Calculated properties

hydrolysis of the Si–O bond in the SiO$_{2}$ cluster model Si(OH)$_{3}$-OSi(OH)$_{3}$ by H2O in aqueous solution (no further explicit waters, etchant at 1 mol/L, associative path) was studied in LC-ωPBE-D3(BJ)/SMD//B3LYP-D4 (remark: this method missed its lab check), where its Gibbs energy barrier at 25 °C (largest rise from the reactants or any minimum reached first) equals 138.6 kJ/mol and its log10 of the Eyring rate per bond in s⁻¹ (25 °C, in pure water) equals -11.5.
Within ωB97M-V/SMD//B3LYP-D4, water-induced Ge–O bond scission in the SiGe-oxide model cluster Ge(OH)$_{3}$-OSiH$_{3}$ in aqueous media (in neat water with 3 additional explicit waters, associative route) (remark: this method missed its lab check) is found to have a Gibbs energy barrier at 25 °C (largest rise from the reactants or any minimum reached first) of 51.8 kJ/mol and a log10 of the Eyring rate per bond in s⁻¹ (25 °C, in pure water) of 3.7.
Within PBE0-D3(BJ)/SMD//B3LYP-D4, the aqueous oxidation of the Si-H bond of SiH-H on an edge of a ten-atom cage cut from silicon and capped with H, as on a (100) face (a cluster model of silicon) by H2O2 (extra explicit H2O: 3, etchant: 1 M, path: alternative to the lowest found, mechanism: one-step oxidation) (remark: this method missed its lab check) is found to have a Gibbs energy barrier at 25 °C (largest rise from the reactants or any minimum reached first) of 137.9 kJ/mol.
Within DLPNO-CCSD(T)/CBS//B3LYP-D4 plus ωB97M-V/SMD solvation, the aqueous cleavage of the Si-C bond of Si(OH)3-CH2OH (a cluster model of a low-k film, as made or after a plasma) by HF (microsolvated by 3 extra waters, 1 mol/L etchant, associative route, not the most favorable path found) (remark: this method missed its lab check) is found to have a Gibbs energy barrier at 25 °C (largest rise from the reactants or any minimum reached first) of 163.7 kJ/mol.
breaking of the Hf–O bond in the HfO$_{2}$ model compound Hf(OH)$_{3}$-OHf(OH)$_{3}$ by ethanoic acid under aqueous conditions (3 added explicit waters, c(etchant) = 1 mol/L, via initial addition of the new group to the metal) was studied in PBE0-D3(BJ)/SMD//B3LYP-D4 (remark: this method missed its lab check; the metal has fewer neighbors than in many solids, so may react far more easily than its film; the metal may hold too few waters; ωB97M-V's barriers on metals are below measured ones; forms with a further bridge, which can be much lower, were left out), where its Gibbs energy barrier at 25 °C (largest rise from the reactants or any minimum reached first) equals 47.6 kJ/mol and its log10 of the Eyring rate per bond in s⁻¹ (25 °C, 1 mol/L of etchant) equals 4.5.
the aqueous cleavage of the Si-O bond of Si(CH(CH3)2)(OH)2-OSiH3 (a cluster model of a low-k film or a silane's monolayer) by HF (3 further explicit waters, etchant at 1 mol/L, associative path) was studied in PBE0-D3(BJ)/SMD//B3LYP-D4 (remark: this method missed its lab check), where its Gibbs energy barrier at 25 °C (largest rise from the reactants or any minimum reached first) equals 69.4 kJ/mol and its log10 of the Eyring rate per bond in s⁻¹ (25 °C, 1 mol/L of etchant) equals 0.6.
Within LC-ωPBE-D3(BJ)/SMD//B3LYP-D4, the aqueous cleavage of the Si-O bond of Si(OH)3-OC2H5 (a cluster model of deposited SiO2) by acid hydrolysis with H3O⁺ (3 added explicit waters, c(etchant) = 1 mol/L, along the associative path) (remark: this method missed its lab check; probably too high, as the hydronium must stay beside the bond) is found to have a Gibbs energy barrier at 25 °C (largest rise from the reactants or any minimum reached first) of 71.4 kJ/mol and a log10 of the Eyring rate per bond in s⁻¹ (25 °C, 1 mol/L of etchant) of 0.3.
Within LC-ωPBE-D3(BJ)/SMD//B3LYP-D4, the cleavage of the Si–Si bond in the Si cluster model Si(OH)$_{3}$-SiH$_{3}$ by aqueous H$_{2}$F$_{3}$⁻ (3 added explicit waters, c(etchant) = 1 mol/L, along the associative path) (remark: this method missed its lab check) is found to have a Gibbs energy barrier at 25 °C (largest rise from the reactants or any minimum reached first) of 76.4 kJ/mol and a log10 of the Eyring rate per bond in s⁻¹ (25 °C, 1 mol/L of etchant) of -0.6.
Within r²SCAN-D4/SMD//B3LYP-D4, the aqueous oxidation of the Si-Si bond of SiH(OH)-SiH2 in the ring SiH(OH)(SiH2)3 (a cluster model of amorphous silicon) by peracetic acid (3 further explicit waters, etchant at 1 mol/L, multistep oxidation) (remark: this method missed its lab check) is found to have a Gibbs energy barrier at 25 °C (largest rise from the reactants or any minimum reached first) of 46.9 kJ/mol and a log10 of the Eyring rate per bond in s⁻¹ (25 °C, 1 mol/L of etchant) of 4.6.
the breaking of the Si-N bond by F⁻(aq) in silicon nitride modeled as the cluster SiH(OH)$_{2}$-NHSiH$_{3}$ (3 added explicit waters, c(etchant) = 1 mol/L, along the associative path) was studied in PBE0-D3(BJ)/SMD//B3LYP-D4 (remark: this method missed its lab check; ωB97M-V's Si-N barriers are far below those from measured etch rates), where its Gibbs energy barrier at 25 °C (largest rise from the reactants or any minimum reached first) equals 57.8 kJ/mol and its log10 of the Eyring rate per bond in s⁻¹ (25 °C, 1 mol/L of etchant) equals 2.7.
Within ωB97M-V/SMD//B3LYP-D4, the aqueous cleavage of the Si-Si bond of Si(AsH2)(SiH3)(OH)-SiH3 (a cluster model of silicon with arsenic) by OH⁻ (3 added explicit waters, c(etchant) = 1 mol/L, along the associative path) (remark: this method missed its lab check) is found to have a Gibbs energy barrier at 25 °C (largest rise from the reactants or any minimum reached first) of 54.6 kJ/mol, a log10 of the Eyring rate per bond in s⁻¹ (25 °C, 1 mol/L of etchant) of 3.2 and a log10 of the second-order Eyring rate constant per bond in L mol⁻¹ s⁻¹ (25 °C, dilute limit) of 5.6.
Within ωB97M-V/SMD//B3LYP-D4, aqueous Si–N bond cleavage by HF and H$_{3}$O⁺ at a SiH-NH corner site of the Si$_{4}$(NH)$_{6}$ cage model of silicon nitride (other corners H-terminated) (reactants plus 3 explicit H2O, preformed etchant complex conc. 1 M, associative mechanism) (remark: this method missed its lab check; in ωB97M-V/SMD the path only runs downhill; ωB97M-V's Si-N barriers are far below those from measured etch rates) is found to have a Gibbs energy barrier at 25 °C (largest rise from the reactants or any minimum reached first) of 0.0 kJ/mol and a log10 of the Eyring rate per bond in s⁻¹ (25 °C, 1 mol/L of preassociated etchant) of 12.8.
SiO$_{2}$ etching in water (cluster Si(OSiH$_{3}$)(OH)$_{2}$-OSiH$_{3}$, Si-O bond broken by 2 HF) (reactants plus 3 explicit H2O, preformed etchant complex conc. 1 M, associative mechanism) was studied in LC-ωPBE-D3(BJ)/SMD//B3LYP-D4 (remark: this method missed its lab check), where its Gibbs energy barrier at 25 °C (largest rise from the reactants or any minimum reached first) equals 66.6 kJ/mol and its log10 of the Eyring rate per bond in s⁻¹ (25 °C, 1 mol/L of preassociated etchant) equals 1.1.
Within ωB97M-V/C-PCM//B3LYP-D4, hydrolysis of the Sc–N bond in the ScN cluster model Sc(OH)$_{2}$(H$_{2}$O)-NHSc(OH)$_{2}$(H$_{2}$O) by H2O in aqueous solution (neat H₂O, hydrolytic route, 3 added explicit H₂O) (remark: this method missed its lab check; the metal has fewer neighbors than in many solids, so may react far more easily than its film; the metal may hold too few waters; ωB97M-V's barriers on metals are below measured ones; forms with a further bridge, which can be much lower, were left out) is found to have a Gibbs energy barrier at 25 °C (largest rise from the reactants or any minimum reached first) of 59.1 kJ/mol and a log10 of the Eyring rate per bond in s⁻¹ (25 °C, in pure water) of 2.4.
the aqueous cleavage of the Ge-O bond of Ge(OH)3-OGe(OH)3 (a cluster model of GeO2) by H2O2 (keeping its O-O bond) (3 further explicit waters, etchant at 1 mol/L, associative path) was studied in LC-ωPBE-D3(BJ)/SMD//B3LYP-D4 (remark: this method missed its lab check), where its Gibbs energy barrier at 25 °C (largest rise from the reactants or any minimum reached first) equals 53.9 kJ/mol and its log10 of the Eyring rate per bond in s⁻¹ (25 °C, 1 mol/L of etchant) equals 3.4.
Within ωB97M-V/C-PCM//B3LYP-D4, H$_{3}$O⁺-assisted hydrolysis of Si(OH)$_{3}$–OSiF$_{3}$ (a cluster mimicking SiO$_{2}$) at the Si–O bond in water (3 added explicit waters, c(etchant) = 1 mol/L, along the associative path) (remark: this method missed its lab check; probably too high, as the hydronium must stay beside the bond) is found to have a Gibbs energy barrier at 25 °C (largest rise from the reactants or any minimum reached first) of 84.3 kJ/mol and a log10 of the Eyring rate per bond in s⁻¹ (25 °C, 1 mol/L of etchant) of -2.0.
the aqueous hydrolysis of the Si-N bond of Si(OH)$_{3}$-N(SiH$_{3}$)$_{2}$ (Si3N4 cluster model) assisted by F⁻ (with 3 extra water molecules treated explicitly, 1 mol L⁻¹ etchant, direct pathway involving no adduct) was studied in r²SCAN-D4/SMD//B3LYP-D4 (remark: this method missed its lab check; ωB97M-V's Si-N barriers are far below those from measured etch rates), where its Gibbs energy barrier at 25 °C (largest rise from the reactants or any minimum reached first) equals 89.3 kJ/mol and its log10 of the Eyring rate per bond in s⁻¹ (25 °C, 1 mol/L of etchant) equals -2.9.
H$_{3}$O⁺-mediated hydrolytic rupture of the Hf–N bond of the oxidized hafnium nitride surface model Hf(OH)$_{3}$-NH$_{2}$ in aqueous acid (3 extra explicit H2O, [etchant] = 1 M, hydrolysis pathway) was studied in PBE0-D3(BJ)/SMD//B3LYP-D4 (remark: this method missed its lab check; the metal has fewer neighbors than in many solids, so may react far more easily than its film; the metal may hold too few waters; ωB97M-V's barriers on metals are below measured ones), where its Gibbs energy barrier at 25 °C (largest rise from the reactants or any minimum reached first) equals 47.0 kJ/mol and its log10 of the Eyring rate per bond in s⁻¹ (25 °C, 1 mol/L of etchant) equals 4.6.
the aqueous cleavage of the Si-Si bond of Si(SiH3)(OH)2-SiH3 (a cluster model of silicon) by water (helped by ethylenediamine) (3 further explicit waters, etchant at 1 mol/L, associative path) was studied in PBE0-D3(BJ)/SMD//B3LYP-D4 (remark: this method missed its lab check), where its Gibbs energy barrier at 25 °C (largest rise from the reactants or any minimum reached first) equals 58.1 kJ/mol and its log10 of the Eyring rate per bond in s⁻¹ (25 °C, 1 mol/L of etchant) equals 2.6.
Within r²SCAN-D4/SMD//B3LYP-D4, the aqueous oxidation of the Si-B bond of SiH2(OH)-BH3⁻ (a cluster model of boron-doped silicon) by HO2⁻ (3 additional explicit water molecules, 1 M etchant, stepwise oxidation, alternative to the lowest pathway found) (remark: this method missed its lab check; continuum solvation is poor at so high a charge) is found to have a Gibbs energy barrier at 25 °C (largest rise from the reactants or any minimum reached first) of 49.2 kJ/mol.
the reaction in which HF$_{2}$⁻ cleaves the Ti–N bond of Ti(OH)$_{3}$-NHTi(OH)$_{3}$, a model fragment of an oxidised titanium nitride surface, in an aqueous medium (3 added explicit waters, c(etchant) = 1 mol/L, via initial addition of the new group to the metal) was studied in LC-ωPBE-D3(BJ)/SMD//B3LYP-D4 (remark: this method missed its lab check; the metal has fewer neighbors than in many solids, so may react far more easily than its film; the metal may hold too few waters; ωB97M-V's barriers on metals are below measured ones; forms with a further bridge, which can be much lower, were left out), where its Gibbs energy barrier at 25 °C (largest rise from the reactants or any minimum reached first) equals 43.9 kJ/mol and its log10 of the Eyring rate per bond in s⁻¹ (25 °C, 1 mol/L of etchant) equals 5.1.
Within DLPNO-CCSD(T)/CBS//B3LYP-D4 plus ωB97M-V/SMD solvation, Si–N bond cleavage in SiF$_{3}$-N(SiH$_{3}$)$_{2}$ (silicon nitride cluster model) via acid hydrolysis with aqueous H$_{3}$O⁺ (microsolvated by 3 extra waters, 1 mol/L etchant, associative route, not the most favorable path found) (remark: this method missed its lab check; ωB97M-V's Si-N barriers are far below those from measured etch rates) is found to have a Gibbs energy barrier at 25 °C (largest rise from the reactants or any minimum reached first) of 84.5 kJ/mol.
Within PBE0-D3(BJ)/SMD//B3LYP-D4, the Si-Si cleavage step of a-Si etching by aqueous HF$_{2}$⁻ (modeled at SiH$_{2}$-SiH$_{2}$ in the ring cluster SiH$_{2}$(SiH$_{2}$)$_{3}$) (3 added explicit waters, c(etchant) = 1 mol/L, along the associative path) (remark: this method missed its lab check) is found to have a Gibbs energy barrier at 25 °C (largest rise from the reactants or any minimum reached first) of 61.1 kJ/mol and a log10 of the Eyring rate per bond in s⁻¹ (25 °C, 1 mol/L of etchant) of 2.1.
Within r²SCAN-D4/SMD//B3LYP-D4, the cleavage by aqueous HF$_{2}$⁻ of the P–O bond in the PSG cluster model PO(OH)$_{2}$-OSi(OH)$_{3}$ (3 added explicit waters, c(etchant) = 1 mol/L, along the associative path) (remark: this method missed its lab check) is found to have a Gibbs energy barrier at 25 °C (largest rise from the reactants or any minimum reached first) of 110.0 kJ/mol and a log10 of the Eyring rate per bond in s⁻¹ (25 °C, 1 mol/L of etchant) of -6.5.
the cleavage of the Si–Si bond in the Si cluster model Si(OH)$_{3}$-SiH$_{3}$ by aqueous OH⁻ (3 added explicit waters, c(etchant) = 1 mol/L, along the associative path) was studied in DLPNO-CCSD(T)/CBS//B3LYP-D4 plus ωB97M-V/SMD solvation (remark: this method missed its lab check), where its Gibbs energy barrier at 25 °C (largest rise from the reactants or any minimum reached first) equals 51.3 kJ/mol and its log10 of the Eyring rate per bond in s⁻¹ (25 °C, 1 mol/L of etchant) equals 3.8.
SiHF-Si bond cleavage on model Si(100) (edge of a Si10 cage, H caps, etchant: HF$_{2}$⁻, solvent: water) (microsolvated by 3 extra waters, 1 mol/L etchant, associative route, not the most favorable path found) was studied in PBE0-D3(BJ)/SMD//B3LYP-D4 (remark: this method missed its lab check; rough, as a constrained structure stands in for a saddle), where its Gibbs energy barrier at 25 °C (largest rise from the reactants or any minimum reached first) equals 75.0 kJ/mol.
Within LC-ωPBE-D3(BJ)/SMD//B3LYP-D4, Ge–H bond cleavage by H2O in the Ge(SiH$_{3}$)$_{3}$–H cluster model of SiGe in aqueous solution (extra explicit H2O: 3, medium: pure water, mechanism: direct with no adduct) (remark: this method missed its lab check; ωB97M-V's barriers for Ge and SiGe are far above those from measured etch rates) is found to have a Gibbs energy barrier at 25 °C (largest rise from the reactants or any minimum reached first) of 199.3 kJ/mol and a log10 of the Eyring rate per bond in s⁻¹ (25 °C, in pure water) of -22.1.
Si–Si bond rupture in aqueous medium with HF as the etching species (silicon represented by the cluster Si(SiH$_{3}$)(OH)F–SiH$_{3}$) (3 added explicit waters, c(etchant) = 1 mol/L, along the associative path) was studied in LC-ωPBE-D3(BJ)/SMD//B3LYP-D4 (remark: this method missed its lab check), where its Gibbs energy barrier at 25 °C (largest rise from the reactants or any minimum reached first) equals 90.6 kJ/mol and its log10 of the Eyring rate per bond in s⁻¹ (25 °C, 1 mol/L of etchant) equals -3.1.
the In–O bond-breaking reaction of In(OH)$_{2}$(H$_{2}$O)-OIn(OH)$_{2}$(H$_{2}$O) (In$_{2}$O$_{3}$ cluster model) in water with NH$_{2}$OH as the O-nucleophile (3 additional explicit water molecules, 1 M etchant, alternative to the lowest pathway found, incoming group binds to the metal first) was studied in PBE0-D3(BJ)/SMD//B3LYP-D4 (remark: this method missed its lab check; the metal has fewer neighbors than in many solids, so may react far more easily than its film; the metal may hold too few waters; ωB97M-V's barriers on metals are below measured ones; forms with a further bridge, which can be much lower, were left out), where its Gibbs energy barrier at 25 °C (largest rise from the reactants or any minimum reached first) equals 45.9 kJ/mol.
Within ωB97M-V/SMD//B3LYP-D4, NH$_{3}$ attack on cluster-modeled low-k organosilicate (Si(OSiH$_{3}$)$_{2}$(CH$_{3}$)-OSiH$_{3}$) in water with Si-O bond rupture (3 added explicit waters, c(etchant) = 1 mol/L, along the associative path) (remark: this method missed its lab check) is found to have a Gibbs energy barrier at 25 °C (largest rise from the reactants or any minimum reached first) of 135.2 kJ/mol, a log10 of the Eyring rate per bond in s⁻¹ (25 °C, 1 mol/L of etchant) of -10.9 and a log10 of the second-order Eyring rate constant per bond in L mol⁻¹ s⁻¹ (25 °C, dilute limit) of -10.9.
Within LC-ωPBE-D3(BJ)/SMD//B3LYP-D4, the aqueous cleavage of the Si-Ge bond of SiH-Ge at a corner of a ten-atom cage cut from silicon and capped with H, as on a (111) face, with Si elsewhere (a cluster model of SiGe) by OH⁻ (microsolvated by 3 extra waters, 1 mol/L etchant, associative route, not the most favorable path found) (remark: this method missed its lab check; rough, as a constrained structure stands in for a saddle; ωB97M-V's barriers for Ge and SiGe are far above those from measured etch rates) is found to have a Gibbs energy barrier at 25 °C (largest rise from the reactants or any minimum reached first) of 69.2 kJ/mol.
Within PBE0-D3(BJ)/SMD//B3LYP-D4, the aqueous cleavage of the Si-N bond of Si(NH2)2-NH in the ring Si(NH2)2NH(SiH2NH)2 (a cluster model of silicon nitride) by HF with H3O⁺ (3 further explicit waters, etchant at 1 mol/L, its parts already together, associative path) (remark: this method missed its lab check; probably overstates the barrier, as another protonated group would leave first; another path, with a much lower barrier, may be taken instead; ωB97M-V's Si-N barriers are far below those from measured etch rates) is found to have a Gibbs energy barrier at 25 °C (largest rise from the reactants or any minimum reached first) of 25.4 kJ/mol and a log10 of the Eyring rate per bond in s⁻¹ (25 °C, 1 mol/L of preassociated etchant) of 8.3.